First-principles data

When a substitutional H impurity at the F site (H<sub>F</sub>) (2-fold site) in monoclinic YSrF<sub>5</sub> (C2/c) (1 out of 20) is calculated with r2SCAN+D3(BJ)-ATM (remark: doubtful: it includes the strain energy of another functional's geometry), the substitution energy is 5.35 eV.

We ran hybrid DFT (HSE06) on a substitutional Y impurity at the Ru site (Y<sub>Ru</sub>) in orthorhombic ruthenium diboride (1 out of 8) and found that its substitution energy is 3.85 eV.

When Tl substituting for Cd in Cd2SnO4 (Pbam) (1 in 8) is calculated with r2SCAN+rVV10, the substitution energy is 1.79 eV.

We ran hybrid DFT (HSE06) on Zn substituting for Au in Au3Cu (Pm-3m) (1 in 24) (remark: doubtful: it includes the strain energy of another functional's geometry) and found that its substitution energy is -0.46 eV.